DFT results

CsPrTa2O7 [P4/mmm] by r²SCAN → E_f -3.17 eV per atom